Simulation summary

1. a-Y2O3, reaction Y-O + H2 → Y-H + H-O of one molecule with one Y-O bond, bond with min. ETS among those tested: rev-vdW-DF2 on r2SCAN+rVV10 geometries (remark: barely checked against measurements; a learned potential made the glass; probably about 0.2 eV too low, to judge by coupled cluster on molecules; the search is unsure in glasses with a metal; the molecule may have easier ways to react; includes the molecule's move from another atom, where it may react more easily) transition-state energy above the molecule's lowest state beside the bond 0.11 eV
2. rutile tin dioxide, Hg atom occupying a Sn lattice site, charge 0, spin 1, about D2h symmetry, nucleus: Sn with 6 O at 2.04 to 2.07 Å, 3.75 Å from the atom with the most spin, mean of 4 alike: PBEsol on HSE06 geometries Voronoi atomic spin population ρ 0.002 electrons